According to r²SCAN, spinel CdGa2O4 (Fd-3m) has a density of 6.57 g/cm³, an energy above competing phases of -12 meV/atom and a cohesive energy of 4.45 eV/atom. In experiments on it, the density is 6.62 g/cm³ (spinel, X-ray density).
At the r²SCAN level, Nb4CoBe (No. 216) shows a density of 7.85 g/cm³, an energy above competing phases of 195 meV/atom, a cohesive energy of 5.64 eV/atom and a states at Fermi level of 0.81 per eV per atom.
At the r2SCAN+rVV10 level, Mg2AlSbTe2 (No. 44) shows a density of 3.92 g/cm³, an energy above competing phases of 71 meV/atom and a cohesive energy of 3.22 eV/atom.
At the r2SCAN+D4 level, AgI (silver iodide) (No. 194) shows a density of 5.92 g/cm³ and an energy above competing phases of 49 meV/atom. As measured, AgI (iodargyrite, P63mc) has a density of 5.69 g/cm³.